Simulation summary

When Sc2Ti2O7 (space group Fd-3m, no. 227) is calculated with r2SCAN+rVV10, the density is 4.23 g/cm³, the energy above competing phases is 76 meV/atom and the cohesive energy is 7.02 eV/atom.
When ZrPdSb (space group Pnma) is calculated with G₀W₀@r2SCAN, the lifetime of electrons at 2 eV by G0W0 is 4.9 fs, the inelastic mean free path of electrons at 2 eV by G0W0 is 1.0 nm, the inelastic mean free path of electrons at 5 eV by G0W0 is 0.6 nm, the lifetime of holes at 2 eV by G0W0 is 8.0 fs and the inelastic mean free path of holes at 2 eV by G0W0 is 2.4 nm.
When WGeAs (space group C2/m, no. 12) is calculated with r²SCAN, the volume is 16.9 Å³ per atom.
We ran r²SCAN on Nb2C (space group P-3m1, no. 164) and found that its bulk modulus is 231 GPa.
When monazite-type CaSeO4 (space group P21/c) is calculated with r²SCAN, the net moment is 0.00 μB per atom.
We ran r2SCAN, from the Fermi surface on V2NiGa (space group Immm, no. 71) and found that its mean plasma frequency is 3.75 eV.
We ran r2SCAN+rVV10 on a (010)-oriented Ba6BiP3 surface (space group Pmn21, no. 31) and found that its surface energy is 0.55 J/m².
We ran r²SCAN on a (01-11)-oriented Pr2O2S surface (space group P-3m1, no. 164) (remark: 4f levels left out) and found that its ionization potential is 5.19 eV.